DFT results

crystal; symmetry; functional; incompressibility [GPa]
BaMgTe2; R-3m; r2SCAN+rVV10; 40
Ag4Ir4O13; F-43m; r2SCAN meta-GGA; 158
Bi5Te6; Cm, no. 8; r2SCAN+rVV10; 13
Cd3In2Sn3O12; P21/m, no. 11; r2SCAN meta-GGA; 180
Mg3HgB6O13; R3m, no. 160; r2SCAN meta-GGA; 176
Mg3RuW4O16; P2/c, no. 13; r2SCAN+U; 166
Na9Ba10AgTe10F10; P-4; r2SCAN+rVV10; 37
K2FeAlO4; Pca21, no. 29; r2SCAN+U; 65
Ta10Te5Se13; Cm, no. 8; r2SCAN+rVV10; 64
Cd3Al2Si3O12; Ia-3d, no. 230; r2SCAN meta-GGA; 181
PbAs4O12; R-3, no. 148; r2SCAN meta-GGA; 57
Cs7MgTe5F23; P-1, no. 2; r2SCAN+rVV10; 21